Simulation summary

La3Zn2Ga9 (Immm); r²SCAN; heat of formation -0.55 eV per atom
tetragonal ScAu5Zn4 (P4/mmm, no. 123); r²SCAN; heat of formation -0.37 eV per atom